DFT results

Formula; Space group; Case; Functional; Result
Ba2BiInO6; Fm-3m; -; HSE06+SOC; "600 K thermoelectric power (TEP) without doping -508 μV/K; 900 K thermoelectric power (TEP) without doping -340 μV/K"
Y3ONS2; No. 12; p-type carriers; r2SCAN+SOC; "thermopower S with 1e+18 carriers/cm³ at 600 K 652 μV/K; thermopower S with 1e+19 carriers/cm³ at 600 K 454 μV/K; thermopower S with 1e+20 carriers/cm³ at 600 K 260 μV/K; thermopower S with 1e+21 carriers/cm³ at 600 K 101 μV/K"
Sr2Mg(BO3)2; No. 12; -; DFT (r2SCAN); "high-frequency dielectric constant 3.02; ionic dielectric constant ε_ion 7.05; optical index n 1.74; birefringence δ 0.088; reflectivity below the band gap 0.073; optical polarizability 12.0 Å³ per formula unit"
Cr2UO6; No. 162; at 600 K; r2SCAN+U; "50% thermal conductivity accumulation frequency 82 cm-1; 90% thermal conductivity accumulation frequency 253 cm-1"